Computed values

Within r2SCAN+D3(BJ)-ATM, Ba2Si3O8 in #4 ((001) plane strained biaxially by +1.5%, remaining dimensions unchanged) is found to have a conduction-band effective mass of 0.47 mₑ.

Within PET-OMat-S (machine-learned potential), Ge3Sn2Se5 in #139 is found to have a formation enthalpy of -0.28 eV/atom.